Computed values

tetragonal Ba₂Ta₅O₉ (barium tantalum oxide) in P4/mmm, No. 123
functional: r²SCAN+DMFT at 600 K, paramagnetic
mass enhancement by DMFT: 1.10
electronic heat capacity coefficient γ by DMFT, per formula unit: 6.4 mJ/(mol K²)
instantaneous local moment by DMFT: 1.485 μB
lasting local moment by DMFT: 0.09 μB
paramagnet's gap by DMFT: 0.0 eV

(101)-oriented monoclinic As₃Ge₂Mg₂P surface in C2, No. 5
functional: DFT-r2SCAN
surface energy: 0.7 J/m²

calcite-type gallium orthoborate
functional: DFT-HSE06
theoretical band gap: 6.2 eV

monoclinic SrY₂Te₄ (strontium yttrium telluride) in P2/m, No. 10
functional: r²SCAN+rVV10
energy of formation: -1.8 eV per atom

Mn3Nb6O11 in P-3m1
functional: DFT-r2SCAN
net moment: 0.0 μB per atom

wurtzite ZnO in P63mc
functional: DFT-HSE06
theoretical least direct gap: 2.53 eV
experiment: band gap = 3.3 eV (298 K)

hexagonal TlY₄S₃ (thallium yttrium sulfide) in P6₃/mmc, No. 194, (10-12) slab
functional: DFT-r2SCAN
work function: 3.1 eV

monoclinic Ag₃ZrF₇ (silver zirconium fluoride) in Cm, No. 8
functional: r²SCANh
volume: 15 Å³ per atom

tetragonal barium triselenide in P-42₁m, No. 113
functional: derived from G0W0 from HSE06
widening of HSE06's gap by G0W0: 0.57 eV

yttrium hafnate pyrochlore
functional: DFT-r2SCAN
net moment: 0.0 μB per atom

orthorhombic intermetallic Mn₃Pt₇ in Cmmm, No. 65
functional: DFT-r2SCAN
volume: 15 Å³ per atom

triclinic FeScW₂O₈ (iron scandium tungsten oxide) in P-1, No. 2
functional: r²SCAN+U
volume: 12 Å³ per atom

Cr2Ga in I4/mmm, (001) surface
functional: DFT-r2SCAN
surface energy: 1.7 J/m²

Y2OSe2 in C2/m
functional: DFT-r2SCAN
bulk modulus: 58 GPa

rhombohedral strontium nitride iodide in R-3m, No. 166
functional: DFT-r2SCAN
bulk modulus: 46 GPa

tetragonal BrK₂NaO in P4/mmm, No. 123
functional: DFT-r2SCAN
energy of formation: -1.5 eV per atom

orthorhombic LiCl·H₂O in Cmcm, No. 63
functional: r²SCAN+rVV10
theoretical band gap: 6.2 eV

rhombohedral KSrBr₃ (potassium strontium bromide) in R-3, No. 148, (01-12) slab
functional: r²SCAN+rVV10
surface energy: 0.2 J/m²

Fe3PdN in Pm-3m
functional: DFT-r2SCAN
largest atomic moment: 2.70 μB
magnetisation: 1.80 T
size of the spin polarisation at Fermi level: 80 %
lead of parallel spins over the best other order: 115 meV per magnetic atom

Mg6VO8 in Fm-3m
functional: spin-polarised G0W0 from HSE06
margin from the conduction edge up to the lowest empty d level by G0W0 from HSE06: 0.00 eV

rhombohedral SrIrF₆ (strontium iridium fluoride) in R-3, No. 148
functional: DFT-HSE06
theoretical band gap: 2.1 eV

monoclinic AgMgGaSe₃ (silver magnesium gallium selenide) in Cm, No. 8
functional: DFT-HSE06
theoretical least direct gap: 1.32 eV

monoclinic Cs₂S₃Si in C2/m, No. 12
functional: DFT-HSE06
theoretical band gap: 4.0 eV

trigonal Na₄Ti₅O₁₂ (sodium titanium oxide) in P-3, No. 147
functional: DFT-HSE06
theoretical band gap: 4.2 eV